Computed values

TM run on GeSbF5 (P1, triclinic) finished: calculated widest gap near the Fermi level = 4.354 eV, calculated gap between filled and empty levels = 4.354 eV
DFT (r2SCAN) run on V2WFe (Fm-3m) (remark: doubtful: the average over energy may be far from the value at the Fermi level itself, and can even change the other way) finished: density of states within about 0.4 eV of the Fermi level = 0.634 states/eV per atom
HISS run on Ca2Au6Sb (P-3m1, trigonal), (10-10) facet, 11.0 Å slab (remark: doubtful: it includes the strain energy of another functional's geometry) finished: surface energy = 0.8 J/m²
hybrid DFT (HSE06) run on Ti2NbIn (Fm-3m, cubic), (1 1 0) facet, 4.6 Å slab finished: calculated band gap = 0.0 eV
DFT (PBEsol) run on Co5CuAl6 (Cmmm, orthorhombic) (remark: without LO-TO splitting) finished: highest zone-center phonon = 378 cm⁻¹
HSEsol run on Ag2SnSe3 (Cmc21, orthorhombic) finished: calculated band gap = 0.7 eV; vs observed: Ag2SnSe3 (phase not stated): band gap 0.81 eV (293 K, photoelectric measurements)
hybrid DFT (HSE06) run on K4MgCdSn2 (P-6m2), (11-20) surface, 5.2 Å film finished: electron affinity = 2.0 eV
DFT (r2SCAN) run on Rb3KZn2Ge2 (Pm) finished: lattice constant a = 6.594 Å, lattice constant b = 6.307 Å, lattice constant c = 6.823 Å
hybrid DFT (HSE06) run on Rb2PuCl6 (P-3m1, trigonal) finished: magnetic moment = 0.4 μB per atom
mBJ run on Hg2SeS (P21/m, monoclinic) finished: electron effective mass = 0.59 electron masses
DFT-LDA run on Co11Si5 (Pm-3m, cubic) finished: magnetic moment = 0.6 μB per atom
DFT (r2SCAN) run on Sn2OF5 (C2/m), P substituting for O, 1 in 4 finished: substitution energy = 5.4 eV
PET-MAD-S 1.6+D3(BJ) (machine-learned potential) run on CsNaLi4Bi2 (P3m1, trigonal) finished: bulk modulus = 17 GPa
optB86b-vdW run on SrAg4Zn (P-6m2, hexagonal) finished: density of states within about 0.4 eV of the Fermi level = 0.385 states/eV per atom
GAM run on tricopper germanide (Cu3Ge) (Pm-3m, cubic), (3 1 1) facet, 5.5 Å slab (remark: doubtful: it includes the strain energy of another functional's geometry) finished: surface energy = 1.4 J/m²
HSE12 run on Mg4IrPtIn2 (P-6m2, hexagonal), (11-20) facet, 11.5 Å slab finished: calculated band gap = 0.0 eV
DFT (r2SCAN) run on YSO (Cmce, orthorhombic) finished: lattice constant a = 12.41 Å, lattice constant b = 5.668 Å, lattice constant c = 5.659 Å
DFT (PBEsol) run on SnGe9Si2 (Cm, monoclinic), neutral Si-on-Ge antisite defect (Si_Ge) (site 8 of 9), 36-atom supercell finished: calculated gap between filled and empty levels = 0.000 eV
MACE-MPA-0 (machine-learned potential) run on MgSn2 (C2/m, monoclinic) (remark: doubtful: it relaxed to a cell whose proportions differ from the given one's by over 8%) finished: volume = 25 Å³ per atom
hybrid DFT (HSE06) run on Ag5Al3 (I4mm, tetragonal), Li substituting for Ag (Li_Ag) (site 2 of 4), 5% Li substitution finished: density of states within about 0.4 eV of the Fermi level = 0.186 states/eV per atom
DFT (PBEsol) run on ZrTi3Pd12 (P-3m1, trigonal) finished: density of states within about 0.4 eV of the Fermi level = 0.473 states/eV per atom, shear modulus (Hill average) = 96.49 GPa, Young's modulus (Hill average) = 250.1 GPa, highest zone-centre vibration of the computed cell = 244.0 cm⁻¹, energy of mixing from TiPd3 and ZrPd3 in the P63/mmc structure = 8.115 meV/atom, Poisson's ratio (Hill average) = 0.296
hybrid DFT (HSE06) run on Pd6Ag5Sn (P2/m, monoclinic) finished: density of states within about 0.4 eV of the Fermi level = 0.206 states/eV per atom
DFT (PBEsol) run on Pd6TeS5 (R32, rhombohedral) finished: density of states within about 0.4 eV of the Fermi level = 0.562 states/eV per atom
DFT (r2SCAN) run on half-Heusler TiNiSb, (1 1 0) facet, 8.3 Å slab finished: work function = 4.4 eV